Calculated properties

Task: estimate the r²SCAN+U+rVV10 result for CsCd₂MnI₈ (P1̄).
Answer: average atomic basin volume of cesium from Bader analysis 42.3 Å³, average atomic basin volume of cadmium from Bader analysis 22.6 Å³, average atomic basin volume of manganese from Bader analysis 12.9 Å³ and average atomic basin volume of iodine from Bader analysis 48.4 Å³

Q: What does DFT-r2SCAN give for Rb₃TaH₈ (C2/c)?
A: The average atomic basin volume of rubidium from Bader analysis is 28.7 Å³, the average atomic basin volume of tantalum from Bader analysis is 12.5 Å³ and the average atomic basin volume of hydrogen from Bader analysis is 11.6 Å³.

Q: What does DFT-r2SCAN give for YMnS3 (Pnma)?
A: The average atomic basin volume of yttrium from Bader analysis is 14.3 Å³, the average atomic basin volume of manganese from Bader analysis is 9.9 Å³ and the average atomic basin volume of sulfur from Bader analysis is 22.9 Å³.

Task: estimate the DFT-r2SCAN result for SrZrP₂ (R3̄m).
Answer: average atomic basin volume of strontium from Bader analysis 18.4 Å³, average atomic basin volume of zirconium from Bader analysis 14.0 Å³ and average atomic basin volume of phosphorus from Bader analysis 30.0 Å³